Simulation summary

Within PET-MAD-S 1.6 (machine-learned potential), TaMo$_{2}$N$_{3}$ (space group P-31m, no. 162) is found to have a mean atomic volume of 10 A^3/atom. Within r2SCAN, the (10-10) facet of Hf$_{2}$N (space group P-3m1, no. 164) (16.7 Å thick) is found to have an avg. NN distance r$_{NN}$ of 2.221 Å, a separation of the film's two opposite outermost atomic planes of 15.41 Å and a shortest interatomic contact of 2.099 Å. Within MACE-MPA-0 (machine-learned potential), HfZrIr$_{4}$ (space group F-43m, no. 216) is found to have a modulus of rigidity (Hill average) of 84.79 GPa, a Young's modulus (Voigt–Reuss–Hill average) of 228.2 GPa, a c$_{11}$ of 342.3 GPa, a c$_{12}$ of 198.1 GPa, a c$_{44}$ of 94.51 GPa and a frequency of the highest optical mode at Γ in the computed cell of 255.0 cm-1. TaNbCr$_{2}$Mo$_{8}$ (space group C2/m, no. 12) was studied in HSE06, where its isotropic aggregate V$_{P}$ equals 6.347 km s⁻¹, its transverse sound velocity v$_{t}$ of the polycrystalline aggregate equals 3.358 km s⁻¹ and its Θ$_{D}$ (elastic) equals 451.9 K.